DFT results

RuAl6Si2 [P-62m], (10-10) surface, 17.5 Å film; MS1; mean density of states in a window of roughly ±0.2 eV centred on E_F 0.226 states/eV per atom
Si3Te4 [C2/m]; r2SCAN; average distance between Si and its 6 nearest neighbours 2.841 Å